rhombohedral La2FeAlO6 (space group R-3), reaction: release_O2
functional: the RPA on a reaction (on r2SCAN's orbitals, with some energies from r2SCAN+U)
remark: from its rivals
energy cost of O2 loss within the random-phase approximation (RPA): 6.42 eV per molecule